Simulation summary

r2SCAN+rVV10 run on Fr2YbAgCl6 (Fm-3m) finished: net moment = 0.00 μB per atom
r2SCAN+U run on TlNpTaO6 (Imma) finished: net moment = 0.00 μB per atom
r2SCAN run on HfMn2Al10 (Cmcm) finished: net moment = 0.00 μB per atom
r2SCAN run on ScHfInGa (P4mm) finished: net moment = 0.15 μB per atom
r2SCAN+U run on BiCo2BP2O10 (P21/m) finished: net moment = 0.00 μB per atom
r2SCAN+U run on NaUBrCl4 (C2/m) finished: net moment = 0.29 μB per atom
r2SCAN+U run on LaUTiO6 (P-31c) finished: net moment = 0.11 μB per atom
r2SCAN run on ZrTi2Al (P4/mmm) finished: net moment = 0.00 μB per atom
r2SCAN run on Y4PdBi (P21/m) finished: net moment = 0.08 μB per atom
r2SCAN run on Na2Cr2AsS6 (C2/m) finished: net moment = 0.45 μB per atom
r2SCAN run on La8Sn2Si (C2/m) finished: net moment = 0.08 μB per atom
r2SCAN run on CoNiAs (P4/nmm) finished: net moment = 0.00 μB per atom